HISS run on C2GaGeMo4 (space group P-6m2, #187), (11-20)-oriented surface, 4.6 Å thick finished: electronic density of states near the Fermi level (within about 0.2 eV) = 0.318 states/eV per atom
HSE run on BC4CuN4 (space group P-43m, #215), Te_Cu, 1-in-4 replacement finished: calculated widest gap in the density of states around EF = 1.973 eV, calculated occupied-unoccupied gap = 1.717 eV, net μ_spin per cell = 1 μB, largest atomic spin magnetic moment = 0.330 μB